Calculated properties

1. 4H-carborundum, pair made of F substituting for C and a vacant C site, 4H polytype, charge 0, spin 1/2, on the quasi-cubic site of C and the quasi-cubic site of C, about C1 symmetry, nucleus: C with 4 Si at 1.86 to 1.89 Å, 4.57 Å from the atom with the most spin: HSE isotropic ¹³C hyperfine coupling a 24.7 MHz, axial ¹³C hyperfine coupling b (A∥ = a + 2b) 0.80 MHz, net spin on the atom (in its Voronoi cell) 0.012 electrons, net s spin on the atom (in its PAW sphere) 0.003 electrons, net p spin on the atom (in its PAW sphere) 0.004 electrons